How well do first-principles methods describe Chevrel MgMo6S8?

Band gap
- calculated, HSE06: 0.00 eV
- calculated, r2SCAN: 0.00 eV
- calculated, PBE: 0.00 eV
- lab: 0 eV (Chevrel, a metal, no gap)